Computed values

monoclinic Zn3PI2Br (Pm, No. 6) by HSE06 -> calculated VBM–CBM gap 2.75 eV